Compound; System; Theory; Remark; Interatomic Ru-F distance in the activated complex (bond made by the reaction) [Å]; Ru–F separation at the saddle point (shortest of 3 bonds broken in the reaction) [Å]; Length of the longest of 3 scissile Ru-F bonds in the transition-state geometry [Å]; Lower limit of the imaginary vibrational frequency at the transition state [cm-1]
Ru(0001) with 4.0 F per nm² on its terrace; etch step *RuF4 + *F → RuF5(g) (the Ru is an adatom, and takes F from the terrace), 1.01 nm² cell; r2SCAN+rVV10; its electronic state is in doubt; 2.59; 2.14; 3.34; 133